Calculated properties

Q: What does PBE+U give for barium lead hafnium oxide (BaPbHf2O6) (space group Pmm2)?
A: The volume per atom is 14.8 A^3/atom.

Q: What does GGA-PBEsol give for Ag6AsPS6 (space group R3) (+2.4% [0001] uniaxial strain)?
A: The hole eff. mass (directional harmonic avg.) is 0.521 m_0, the strain-induced change in total energy is 0.324 meV atom⁻¹ and the axial stress under uniaxial loading (tensile positive) is 0.221 GPa.